Computed values

Formula & Space group & Theory & Remark & d$_{11}$ [pC/N] & d$_{14}$ [pC/N] & d$_{15}$ [pC/N] & d$_{22}$ [pC/N] & d$_{31}$ [pC/N] & d$_{33}$ [pC/N] \\
\hline
magnesium scandium tin oxide MgSc$_2$SnO$_6$ & R3, No. 146 & r2SCAN & signs depend on the cell's orientation & -0.2 & 1.2 & 1.8 & 0.8 & -0.5 & -1.0 \\